Formula  Symmetry  System  Functional  Remark  Result
hexagonal CePO4  -  -  r2SCAN+U  -  single-axis rms displacement u_rms (Ce, 0 K) 0.033 Å; single-axis rms displacement u_rms (P, 0 K) 0.041 Å; single-axis rms displacement u_rms (O, 0 K) 0.061 Å
KTP-type RbTiO(PO4)  -  substitutional Nb on the Ti site, at (0.13, 0.5, 0.57) on Wyckoff site 4a, growth optimized to form this defect  r2SCAN with HSE06 band edges  -  formation energy in the +1 charge state with the Fermi level at the valence band maximum -3.96 eV; formation energy in the 0 charge state with the Fermi level at the valence band maximum 0.06 eV
Cs2AuI6Br  I4/mmm  -  r2SCAN+rVV10  -  EFG Vzz (Au) 11.5 ×10²¹ V/m²; Au quadrupolar asymmetry parameter ηQ 0.00
pseudowollastonite (CaSiO3)  C2/c, no. 15  Ca self-interstitial, at the defect's most favorable μ limit  r2SCAN with HSE06 band edges  further charges may be stable  defect formation energy with EF halfway between the VBM and CBM 0.52 eV
monoclinic SrNb2O6  -  substitutional Mn on the Nb site, Wyckoff position 4e at (0.01, 0.53, 0.14)  r2SCAN with HSE06 band edges  -  ε(2+/+) − Ev 0.92 eV; Ec − ε(2+/+) 3.62 eV; ε(0/-) − Ev 1.41 eV; Ec − ε(0/-) 3.13 eV
Fd-3m LiZn(111) on P21/c Bi2O3(010)  -  -  r2SCAN+rVV10 with HSE06 band edges  this method failed a lab check: a barrier's change between two metals on one substrate  barrier height ΦBn 1.23 eV
orthorhombic Ba2InGaO5  Imma, no. 74  H interstitial, at the defect's most favorable μ limit  r2SCAN with HSE06 band edges  -  defect formation energy with EF halfway between the VBM and CBM 0.42 eV
orthorhombic CaYCuS3  Cmcm, no. 63  p-type carriers  HSE06 with spin–orbit coupling  -  thermopower at room temperature for a doping level of 1e+18 cm⁻³ 513 uV/K; thermopower at room temperature for a doping level of 1e+19 cm⁻³ 318 uV/K; thermopower at room temperature for a doping level of 1e+20 cm⁻³ 152 uV/K; thermopower at room temperature for a doping level of 1e+21 cm⁻³ 64 uV/K